DFT results

We ran r²SCAN+rVV10//rev-vdW-DF2 on the reaction AlH3(N(CH3)3)* → AlH2(N(CH3)3)* + H* on Mo(110) precovered with 5.3 Br per nm² (cell cross-section 1.12 nm^2) (remark: the same calculation in rev-vdW-DF2 missed its lab check on clean surfaces' barriers; the layer rearranges into a higher form than its reference, and a lower one may exist) and found that its ETS relative to the gas-phase reactant is -3.07 eV and its ΔΔE_TS (covered − clean, each vs. gas phase) is 0.81 eV. We ran r²SCAN+rVV10 on antipolar orthorhombic (Pbca) HfO2 with Sc on 6.25% of the cation sites and compensating vacancies on 1.56% of the O sites (clamped to the polar phase's (001) plane at -3% biaxial strain, in its own lowest orientation, one quasi-random Hf30Sc2O63 cell) and found that its effective coordination number around Sc is 6.3, its mean bond distance of Sc to its bonded neighbours is 2.132 angstrom, its effective coordination number around Hf is 6.8, its mean bond distance of Hf to its bonded neighbours is 2.122 angstrom, its effective coordination number around O is 3.4 and its mean bond distance of O to its bonded neighbours is 2.121 angstrom. When an unsupported 6-cation-layer ZrO2 (-111) slab cleaved from the monoclinic P21/c phase (Zr-site Sr doping in the outermost metal layer, 1 Sr and 1 vacant O site per 44 Å² of film, uncapped) is calculated with LDA on r²SCAN+rVV10 geometries (remark: not checked against measurements), the energy to dissolve NaCl-structure SrO in the host and precipitate monoclinic ZrO2 is -0.959 eV per Sr and the change in vacuum-level discontinuity on dopant incorporation (surface near the dopants minus remote surface) is -1.22 eV. When the Mg–vacancy complex (Mg_Ga–v_Ga) in wurtzite GaN (space group #186) (charge -1, spin 3/2, about C1 symmetry, nucleus: Ga with 4 N at 1.93 to 1.95 Å, 5.15 Å from the atom with the most spin) is calculated with HSE06 (remark: the sign means little, as η is near 1), the ⁶⁹Ga quadrupolar coupling constant CQ is -8.61 MHz and the asymmetry parameter η is 0.93.